Simulation summary

DFT (LDA) run on ilmenite lithium niobate, Sn at the Li position, 1 in every 8 substituted finished: calculated gap between filled and empty levels = 0.056 eV
DFT-r2SCAN run on AsIn8P6Sb (space group Pm), neutral Sb-on-In antisite defect (site 3 of 8), 32-atom simulation cell finished: calculated gap between filled and empty levels = 0.000 eV
DFT (LDA) run on indium gallium aluminum antimonide In2GaAlSb4 (space group P-4m2), neutral Al-on-Ga antisite defect, 32-atom simulation cell finished: calculated gap between filled and empty levels = 0.000 eV
DFT-HSE06 run on cubic barium disilicide, Be at the Si position, dopant: Be, 6.25% (remark: doubtful: a hybrid seldom loses a moment, so this one has probably kept a false state from its start) finished: calculated gap between filled and empty levels = 0.164 eV, net spin moment of the cell = 0.000 μB, largest spin moment on one atom = 0.000 μB
DFT-HSE06 run on In2Ga4PAs5 (space group P3m1), Pb substituting for In (next to 1 As and 3 P), 12.5% Pb (remark: doubtful: the run may have ended in a false, metastable or unconverged electronic or spin state) finished: calculated gap between filled and empty levels = 0.000 eV, net spin moment of the cell = 0.000 μB, largest spin moment on one atom = 0.000 μB
DFT-PBEsol run on rock-salt cadmium sulfide, Sr at the Cd position, 1 in every 16 substituted finished: calculated gap between filled and empty levels = 0.080 eV
r2SCAN+D3(BJ)-ATM+SOC run on Cu4Hf3Sn4 intermetallic (space group I-42m) finished: calculated gap between filled and empty levels = 0.000 eV
DFT-PBEsol run on indium gallium antimonide InGa7Sb8 (space group Pmm2), neutral Sb vacancy (site 6 of 6), 32-atom simulation cell finished: calculated gap between filled and empty levels = 0.000 eV
rVV10 run on hafnium tin selenide HfSn4Se10 (space group P-3m1), As at the Se position (site 3 of 5), 1 in every 30 substituted finished: calculated gap between filled and empty levels = 0.000 eV
r2SCAN+rVV10 run on Hf3SeTe7Zr, two-dimensional (2D) nanosheet finished: calculated gap between filled and empty levels = 0.032 eV
GW (G0W0@r2SCAN) run on cubic barium zirconate (space group Pm-3m), Si at the O position, dopant: Si, 8.33% finished: calculated gap between filled and empty levels = 1.605 eV
r2SCAN+D3(BJ) run on 1T-titanium disulfide, Sb at the S position, 1 in every 18 substituted finished: calculated gap between filled and empty levels = 0.000 eV